Within r²SCAN, BMnNTi (Cmcm) is found to have a net spin moment of 0.0 μ_B/atom. YMg2Si2 (yttrium magnesium silicide) (P42/mnm) was studied in r²SCAN, where its V/N equals 21 Å^3/atom.